r2SCAN+rVV10 predicts that C$_{2}$H$_{4}$ adsorbed on Si-CH$_{3}$-terminated a-SiO$_{2}$ (4.1 Si-CH$_{3}$ nm⁻²) (molecular adsorbate, areal density 0.69 nm⁻²) (remark: one small patch, and a learned potential made the glass; at best metastable, as a reacted form is lower in r2SCAN+rVV10) has a d$_{min}$(H_ads···O_surf), nonbonded of 2.78 Å, a largest Δr(C–H) upon adsorption of 0.002 Å and a largest-magnitude change in C-C bond length on adsorption (signed) of 0.001 Å.